Simulation summary

Mg3ZnO4 in C2/c, Cu substituting for Zn, 1 in 4 by mBEEF → net spin moment of the cell 1 μB, largest spin moment on one atom 0.690 μB
Ta14AuS2 in R-3, Te substituting for S, 1 in 4 by PBEsol → density of states within about 0.4 eV of the Fermi level 0.682 states/eV per atom
(100) YTaGe surface in P4/nmm, tetragonal, 8.0 Å film by LDA → density of states within about 0.2 eV of the Fermi level 0.885 states/eV per atom
Co6Ga5Al in Cmmm, orthorhombic, neutral gallium vacancy (site 2 of 3), 36-atom cell, from the pure elements by LDA (remark: doubtful: it includes the strain energy of another functional's geometry) → formation energy 2.06 eV
(10-10) CaMg6Y2 surface in P6/mmm, hexagonal, 15.6 Å film by PBEsol → density of states within about 0.2 eV of the Fermi level 1.047 states/eV per atom
(10-10) thorium nitride fluoride surface in R-3m, rhombohedral, 4.6 Å film by r²SCAN → electron affinity 2.42 eV
Ir8Pt in I4/mmm, tetragonal by r²SCAN → lattice constant a 8.182 Å, lattice constant c 3.851 Å
ZnCdSe4 in P21/c, monoclinic by PBEsol → longitudinal speed of sound in a polycrystal 3.937 km/s, transverse speed of sound in a polycrystal 1.976 km/s, elastic Debye temperature 235.3 K
SrCuCrS3 in P21/m, monoclinic, neutral strontium vacancy, 24-atom cell, from the pure elements by HSE06 (remark: doubtful: it includes the strain energy of another functional's geometry) → formation energy 5.56 eV
Ni4CoAu2In3 in Pm by r²SCAN → density of states within about 0.4 eV of the Fermi level 0.632 states/eV per atom, spin polarisation near the Fermi level -14.22 %, largest spin moment on one atom 1.958 μB, energy of mixing from Ni4Au3In3 and Ni4Co3In3 in the P2/m structure 24.22 meV/atom
BaIrPtGa2 in P4/nmm, (100) surface, 4.4 Å film by r²SCAN → density of states within about 0.2 eV of the Fermi level 0.619 states/eV per atom
(11-20) V2IrC surface in P63/mmc, hexagonal, 7.1 Å film by HSE06 → work function 4.14 eV
RbO8 in P4/mmm by LDA → density of states within about 0.4 eV of the Fermi level 0.348 states/eV per atom
Ba2CaCu2ZnO6 in P4/mmm, (101) surface, 7.3 Å film by WC → work function 3.71 eV
ZrGeSSe3 in P1 by HLE17 → density of states within about 0.4 eV of the Fermi level 0.164 states/eV per atom
Lu5Si3 in P63/mcm, hexagonal, neutral lutetium vacancy (8-fold site), 32-atom cell by vdW-DF → density of states within about 0.4 eV of the Fermi level 0.497 states/eV per atom